formula & case & functional & Al–F bond length [angstrom] & shortest Al–OH2 bond length [angstrom] & length of the longest aluminum–water bond [angstrom] \\
\hline
dication [AlF(H$_{2}$O)$_{5}$]²⁺ in water & octahedrally coordinated, singlet spin state & B3LYP-D4/C-PCM with no outer waters & 1.724 & 1.917 & 1.944 \\